Relaxed structures from a DFT study of the gas-phase protolysis Ti(CH3CH(CH3)O)4 + N2H4 → Ti(CH3CH(CH3)O)3(NH2NH) + CH3CH(CH3)OH

They can include metastable forms and fragments. Learned potentials proposed many of the starting structures.

A free molecule (9 C, 24 H, 2 N, 3 O and 1 Ti atoms, singlet), relaxed in ωB97X-D3(BJ):
39
pbc="F F F"
Ti 0.043 -0.641 -0.977
C 3.325 0.275 -0.122
H 3.693 -0.599 -0.682
H 2.735 -0.085 0.736
H 4.194 0.833 0.262
C 2.459 1.156 -1.019
H 3.079 1.516 -1.862
C 1.902 2.365 -0.273
H 1.284 2.979 -0.944
H 1.275 2.032 0.57
H 2.718 2.992 0.122
O 1.406 0.396 -1.582
C 0.636 -2.033 2.308
H -0.059 -2.76 1.859
H 1.61 -2.127 1.803
H 0.771 -2.281 3.373
C 0.087 -0.619 2.145
H 0.814 0.097 2.577
C -1.254 -0.433 2.847
H -1.158 -0.609 3.93
H -1.995 -1.142 2.442
H -1.631 0.589 2.692
O -0.049 -0.304 0.78
C -3.538 0.296 -0.435
H -4.002 -0.669 -0.691
H -4.335 1.046 -0.31
H -3.008 0.182 0.524
C -2.555 0.715 -1.525
H -3.107 0.82 -2.479
C -1.881 2.049 -1.209
H -1.346 1.988 -0.247
H -1.154 2.305 -1.994
H -2.623 2.861 -1.14
O -1.593 -0.304 -1.718
N 0.475 -2.508 -0.983
H 1.186 -3.159 -0.682
N 0.462 -2.24 -2.372
H -0.229 -2.768 -2.89
H 1.364 -2.21 -2.833

The reactants' complex (12 C, 32 H, 2 N, 4 O and 1 Ti atoms, singlet), relaxed in ωB97X-D3(BJ):
51
pbc="F F F"
Ti 0.582 0.009 0.01
C 1.085 -1.159 3.321
H 0.147 -1.446 2.822
H 1.839 -1.942 3.136
H 0.897 -1.106 4.406
C 1.578 0.182 2.782
H 0.79 0.938 2.959
C 2.866 0.644 3.455
H 2.719 0.774 4.539
H 3.197 1.604 3.03
H 3.665 -0.098 3.298
O 1.802 0.084 1.385
C -2.062 -2.038 -1.456
H -2.298 -0.969 -1.344
H -2.986 -2.616 -1.296
H -1.718 -2.209 -2.489
C -0.981 -2.447 -0.461
H -1.357 -2.252 0.561
C -0.605 -3.92 -0.578
H -1.477 -4.566 -0.386
H 0.184 -4.173 0.146
H -0.229 -4.139 -1.592
O 0.183 -1.659 -0.667
C 0.322 3.316 -2.554
H 1.047 3.869 -1.937
H -0.691 3.552 -2.188
H 0.409 3.665 -3.596
C 0.575 1.815 -2.459
H 1.595 1.599 -2.833
C -0.417 1.001 -3.282
H -1.444 1.185 -2.928
H -0.2 -0.073 -3.188
H -0.361 1.274 -4.348
O 0.513 1.432 -1.101
C -1.608 2.505 1.579
H -1.428 2.302 2.647
H -0.686 2.915 1.138
H -2.402 3.264 1.498
C -2.004 1.221 0.858
H -2.168 1.461 -0.211
C -3.27 0.591 1.427
H -3.124 0.341 2.49
H -4.125 1.281 1.343
H -3.516 -0.336 0.886
O -0.945 0.285 0.94
N 2.588 -0.498 -1.102
H 3.097 -1.004 -0.382
H 3.071 0.375 -1.281
N 2.45 -1.217 -2.323
H 3.262 -1.805 -2.485
H 1.638 -1.814 -2.189
